{"formula": "Mo substituting for Ni at the (101) twin boundary in MnP-type NiSi", "case": "1.98 solute atoms per nm²", "xc": "DFT-LDA", "remark": "a lower structure may exist; the solute changed the boundary's structure; the functionals differ on the solute's moment", "μ(Mo solute) [μB]": 0.00}